Simulation summary

thermal ALD of NiSi on Ni/Si-terminated NiSi(010) (axes b < a < c) from NiCp2, then SiH2I2, doses: 10 Pa for 2 s then 100 Pa for 10 s, with 5 s purges | a mean-field microkinetic model on rev-vdW-DF2 (worse than guessing on published processes) (remark: this model missed its lab check; growth from the precursor alone may be false; the model has no sink for the precursor's carbon, so any that stays limits growth; some by-products' volatility is assumed; no growth of NiSi, with solid C favoured; that may be false, as this functional puts deposition too far uphill) | net Ni atom uptake per ALD cycle at 200 °C 0.00 atoms/nm² | net Si atom uptake per ALD cycle at 200 °C 0.00 atoms/nm²